r²SCAN+rVV10 gives gallium triiodide (GaI3) (space group #14) a rms displacement along one axis at 0 K (Ga) of 0.051 Å and a rms displacement along one axis at 0 K (I) of 0.052 Å.

r²SCAN + spin-orbit coupling gives Ti2FeNiSb2 (space group #160) (remark: The undoped crystal's own electrons and holes change the coefficient by 10 μV/K or more up to 10¹⁹ per cm³ at 900 K, and the second set's often at heavier doping and lower temperature too. Those values hang on the gap, and on giving electrons and holes the same relaxation time. HSE06 gives these bands a gap of 1.50 eV) a undoped conductivity over relaxation time (a, 600 K) of 0.00055 ×10¹⁸ per Ω m s, a undoped conductivity over relaxation time (a, 900 K) of 0.031 ×10¹⁸ per Ω m s, a undoped conductivity over relaxation time (c, 600 K) of 0.00059 ×10¹⁸ per Ω m s and a undoped conductivity over relaxation time (c, 900 K) of 0.032 ×10¹⁸ per Ω m s.